First-principles data

Au (111) [Fm3̄m] on top of In₄Te₃ (010) [Pnnm]; r2SCAN+rVV10 (remark: this method failed a lab check: work of separation); work of separation per unit area: 0.71 J/m2
AlGaAs₂ (100) [P4̄m2] [zincblende (110)] on top of AlP (110) [F4̄3m]; r2SCAN+rVV10; work of separation per unit interface area: 2.18 J/m2; closest approach of atoms across the junction: 2.36 Å; interfacial dipole: -0.06 eV